Simulation summary

Task: estimate the DFT (r2SCAN) result for Sr2SnSiAs4 in C2/c.
Answer: net magnetic moment μ 0.00 μB per atom

Task: estimate the hybrid DFT (HSE06) result for zinc hafnium oxide (Zn$_{2}$HfO$_{4}$) in R$\bar{3}$.
Answer: net magnetic moment μ 0.00 μB per atom

Task: estimate the DFT (r2SCAN) result for molybdenum carbide (Mo$_{13}$C$_{10}$) in Immm.
Answer: net magnetic moment μ 0.00 μB per atom

Task: estimate the r2SCAN+U result for cobalt aluminum oxide (CoAlO$_{3}$) in R$\bar{3}$.
Answer: net magnetic moment μ 0.00 μB per atom

Q: What does DFT (r2SCAN) give for scandium cobalt gallium silicide (Sc$_{9}$Co$_{4}$Ga$_{2}$Si) in P4/mmm (remark: the magnetic order is undecided)?
A: The net magnetic moment μ is 0.00 μB per atom.

Task: estimate the r2SCAN+rVV10 result for AuLa5Te4 in I4/m.
Answer: net magnetic moment μ 0.00 μB per atom

Q: What does DFT (r2SCAN) give for calcium lead magnesium telluride (CaPbMg$_{14}$Te$_{16}$) in Pmm2?
A: The net magnetic moment μ is 0.00 μB per atom.

Task: estimate the DFT (r2SCAN) result for iron titanium nitride (FeTiN$_{2}$) in P4/mmm.
Answer: net magnetic moment μ 0.00 μB per atom

Task: estimate the r2SCAN+U result for Sr7Cu16PdO24 in Pmm2.
Answer: net magnetic moment μ 0.00 μB per atom

Q: What does LAK give for Ba$_{24}$Ca$_{24}$Mg$_{23}$P$_{46}$Si$_{3}$ in Cm?
A: The net magnetic moment μ is 0.00 μB per atom.

Q: What does DFT (r2SCAN) give for tungsten cobalt silicide (W$_{4}$CoSi) in P4/nbm?
A: The net magnetic moment μ is 0.00 μB per atom.

Task: estimate the r2SCAN+rVV10 result for Na2Li2Mg2Sn6B9N9Se16 in P-6m2.
Answer: net magnetic moment μ 0.00 μB per atom

Task: estimate the DFT (r2SCAN) result for ordered SiTe$_{1.25}$Se$_{0.75}$ in I$\bar{4}$.
Answer: net magnetic moment μ 0.00 μB per atom

Q: What does DFT (r2SCAN) give for CaPr5C2Br9 in Cm (remark: 4f moments left out)?
A: The net magnetic moment μ is 0.00 μB per atom.

Task: estimate the DFT (r2SCAN) result for ZrNiIr intermetallic in P6$_{3}$/mmc.
Answer: net magnetic moment μ 0.00 μB per atom

Q: What does DFT (r2SCAN) give for BaC$_{9}$O$_{6}$Zr$_{12}$ in C2/m?
A: The net magnetic moment μ is 0.00 μB per atom.

Q: What does r2SCAN+rVV10 give for ordered Cs$_{0.5}$K$_{1.5}$Ba$_{4}$O$_{5}$ in P$\bar{3}$m1?
A: The net magnetic moment μ is 0.00 μB per atom.

Q: What does r2SCAN+rVV10 give for AsCu$_{3}$Te$_{4}$ in I$\bar{4}$2m?
A: The net magnetic moment μ is 0.00 μB per atom.

Q: What does r2SCAN+U give for TiV4O5 in I4/m?
A: The net magnetic moment μ is 0.00 μB per atom.

Q: What does hybrid DFT (HSE06) give for K$_{2}$O$_{4}$Ti in C2/c?
A: The net magnetic moment μ is 0.00 μB per atom.

Q: What does r2SCAN+rVV10 give for lithium cadmium aluminum sulfide (LiCd$_{2}$AlS$_{4}$) in Pmn2$_{1}$?
A: The net magnetic moment μ is 0.00 μB per atom.

Q: What does DFT (r2SCAN) give for scandium hafnium niobium carbide (ScHfNb$_{2}$C$_{4}$) in P2/m?
A: The net magnetic moment μ is 0.00 μB per atom.

Task: estimate the DFT (r2SCAN) result for actinium nickel carbide (AcNiC$_{2}$) in Pmc2$_{1}$.
Answer: net magnetic moment μ 0.00 μB per atom

Task: estimate the HSEsol result for F$_{15}$Ga$_{2}$H$_{12}$MgN$_{3}$Zn$_{4}$ in C2.
Answer: net magnetic moment μ 0.00 μB per atom